Computed values

| Crystal | Case | Method | Remark | Transition level above valence band of GaAs (+3/+2) [eV] | Transition level above valence band of GaAs (-1/-2) [eV] |
|---|---|---|---|---|---|
| V_As defect in the vicinity of the interface between Al2O3 and the Ga-terminated (001) surface of GaAs | d = 1.7 Å into GaAs, measured from interface 1 (Al2O3 on the upper, cation-terminated (001) face of GaAs) | HISS | one site in one model; one charge is only metastable; the defect moves or rebonds away from this site; includes a wider rearrangement of the stack; the same calculation in HSE06 missed its lab check | -0.42 | 1.76 |